LC-ωPBE predicts that an Ga3≡N• dangling bond near the Si$_3$N$_4$/GaN(1$\bar{1}$00) interface (1.0 Å into the GaN from interface 2, total charge 0, reaction: N• + H2 → N-H + H) (remark: one path at one site in one model; the start was held apart, and is no minimum; not checked against measurements) has a reaction energy (final less initial state) of -1.24 eV.
HSE gives a Si dangling bond (three O back bonds) near the SiO$_2$/Si(001) interface (model 2) (2.6 Å into the amorphous SiO2 from interface 1, total charge 0, reaction: among the atoms of Si• + HCl, a step that breaks H-Cl and Si-H and forms Si-H and Si-Cl) (remark: one path at one site in one model; the dangling bond's spin starts on another atom; not checked against measurements) a reaction energy (final less initial state) of 0.43 eV.
HSE gives oxygen vacancy near the a-SiO$_2$/a-InGaZnO$_4$ interface (model 2) (5.4 Å into the amorphous SiO2 from interface 1, total charge 0, reaction: Si-Si + a free H atom → Si• + H-Si, or a bridge of H) (remark: one path at one site in one model; the start was held apart, and is no minimum; not checked against measurements) a reaction energy (final less initial state) of -1.07 eV.
r²SCAN+rVV10 predicts that a threefold-coordinated C atom with one dangling bond and three Si neighbours, near the interface between Al$_2$O$_3$ and 4H-SiC(0001) (1.0 Å into the 4H-SiC from interface 2, the C face, (000-1), of 4H-SiC against Al2O3, total charge 0, reaction: among the atoms of C• + H2, a step that breaks C-H and Al-H and forms C-H, Al-H and Al-H) (remark: one path at one site in one model; an end point may not be fully relaxed; the path dips below its start; the same calculation in HSE06 missed its lab check) has a reaction energy (final less initial state) of -0.65 eV.